Calculated properties

According to HSE06 ΔSCF on r²SCAN geometries, a Zn atom (with a share of the trapped electrons; neighbours O at 1.99, 2.04, 2.04 and 2.19 Å; nearest metal In at 2.67 Å; 2.19 Å from the defect) at an O vacancy holding one H (charge -1; as H on metal; the missing O was bonded to 2 In, 1 Ga and 1 Zn; nearest metals In at 2.1 Å, Ga at 2.1 Å, Zn at 2.2 Å, In at 2.3 Å and Zn at 3.3 Å) in amorphous-phase InGaZnO₄ (remark: not checked against measurements; a learned potential made the glass; it may ionize in a larger cell; metals trap two of the electrons, and in HSE06 such forms are almost never as stable as charge +1; without the cell's charged background, about 0.2 eV higher per unit of positive charge) has a Zn 2p chemical shift in binding energy, referenced to the average of all Zn sites in the defect-free film of -0.49 eV.